Simulation summary

Compound, Space group, Case, Method, Remark, Result
wurtzite GaN, P63mc, "vacancy of Ga next to interstitial F, in its lowest form at each charge", hybrid DFT (HSE06), not checked against measurements, "formation energy change ΔE_form at the VBM for defect charge -2 and a -1.5% hydrostatic change in cell volume 158 meV; formation energy change ΔE_form at the VBM for defect charge -2 and a +1.5% hydrostatic change in cell volume -164 meV; formation energy at -2% (001) biaxial strain relative to the unstrained crystal, charge state -2, Fermi level at the valence band maximum 217 meV; formation energy at +2% (001) biaxial strain relative to the unstrained crystal, charge state -2, Fermi level at the valence band maximum -614 meV; E_form(ε = -1%) − E_form(ε = 0), uniaxial σ ∥ [100], q = -2, E_F = E_V, lowest-energy orientation -57 meV; E_form(ε = +1%) − E_form(ε = 0), uniaxial σ ∥ [100], q = -2, E_F = E_V, lowest-energy orientation -135 meV"
a-Si₃N₄ with 4.3 NH₂/nm² and 4.3 NH/nm², -, "reaction N-H* + GeCl4 → N-GeCl3* + HCl, in-plane cell area 1.16 nm², pressure of the gas 10 Pa", transition-state theory on ωB97M-V//r2SCAN+rVV10, r2SCAN+rVV10 missed its lab check on sticking probabilities; its edge-sharing tetrahedra may be unusually reactive; one patch of a glass that a learned potential made; the adsorbed by-product has given its proton to another atom; the slab has a lower form, log10 of the reverse rate constant in s⁻¹ at 250 °C 10.2
"initially bare Al(100), after adsorbing 3.1 F per nm²", -, "reaction 1/2 F2(g) → F(surface), 1.27 nm² cell", rev-vdW-DF2//r2SCAN+rVV10, "r2SCAN+rVV10 missed its lab check; a rebuilt layer, which a real surface needn't reach", mean ΔE_rxn from zero up to this coverage -4.45 eV; mean energy of reaction for raising the coverage from 0.8 per nm² to this value -4.53 eV
atomic Cl adsorbed on Sc/Si-terminated ScSi(010) (axes c < a < b), -, -, rev-vdW-DF2, this method missed its lab check; the program warned about an electronic state, "surface binding energy of the adsorbate, E_b (negative if bound) -4.83 eV; energy of formation from HCl(g) and H₂(g) -2.56 eV"
diamond cubic Si, -, "complex of substitutional Au and substitutional N (Au_{Si}–N_{Si}), charge -1, spin 1/2, about Cs symmetry, nucleus: Si with 4 Si at 2.35 to 2.37 Å, 3.78 Å from the atom with the most spin, mean of 2 alike", DD-PBE0 on HSE06 geometries, -, Voronoi atomic spin population ρ 0.045 electrons
amorphous SiO2 with 2.1 OSiMe3 and 2.1 OH per nm², -, "recoil ejection of H from the surface, 4.964 eV H recoil perpendicular to and away from the surface, outermost site, 1 H–C surface bond, cell area 1.45 nm², 0 K, one run", r2SCAN molecular dynamics, a learned potential made the glass, "maximum restoring force F_max on H 4.42 eV/Å; upward displacement of the H atom at maximum force 0.53 angstrom; angle between the flight direction and the surface normal as the H comes clear 60 degrees; E_kin,∥(H) on clearing the surface 0.07 eV; kinetic energy in the slab upon escape of the hydrogen atom 0.28 eV; largest slab-atom displacement at the moment the ejected H comes clear 1.63 angstrom"
the aqueous equilibrium [Ru(H2O)6]³⁺ + H2NSO3⁻ ⇌ [Ru(H2NSO3)(H2O)5]²⁺ + H2O, -, "ligand, in any protonation state: sulfamate", PBE0-D3(BJ)/SMD//B3LYP-D4 with no outer waters, the same calculation in ωB97M-V/SMD missed its lab check; the method's mean absolute error on like measurements is 8.8 log units, log10 of the association constant at 25 °C 11.8
bare Ir(111), -, "N atom (bonded to 2 C and Ta; N-C 1.45 Å, N-Ta 2.08 Å) of intact adsorbed Ta(NMe2)5, coverage 0.98 per nm²", r2SCAN ΔSCF on r2SCAN+rVV10 geometries, "not checked against measurements; partly dissociated, with a bond stretched by over 18%; the hole is probably overscreened in this small cell; a charge-transfer final state, so the main line may lie higher", "core-level N 1s binding-energy shift (relative to N bonded to 2 C and Ta in gaseous Ta(NMe2)5, 1.45, 1.45 and 2.04 Å from its heavy neighbours, after adding the adsorbate-free surface's work function) 0.37 eV; final-state (screening) part of the N 1s shift (relative to N bonded to 2 C and Ta in gaseous Ta(NMe2)5, 1.45, 1.45 and 2.04 Å from its heavy neighbours, after adding the adsorbate-free surface's work function) -1.71 eV"